Computed values

## trigonal zirconium niobium iodide (ZrNbI6) (#162), lattice parameters set to ZrVI6 values
LDA results
remark: doubtful: a missing or small moment may come from starting with too little spin, or none
D(E) averaged from about 0.2 eV below to about 0.2 eV above E_F: 1.315 states/eV per atom

## monoclinic W-Ta-Al compound WTa2Al8 (#12)
r²SCAN results
min. Al–1NN distance: 2.665 Å
distance from aluminum to the furthest atom in its first coordination sphere: 2.950 Å

## cubic rhenium iron cobalt germanide (ReFeCoGe) (#216)
WC results
atomic volume: 12.4 Å3/atom

## PbSn2HgTe4 (Cmmm)
HSE06 results
D(E) averaged from about 0.2 eV below to about 0.2 eV above E_F: 0.118 states/eV per atom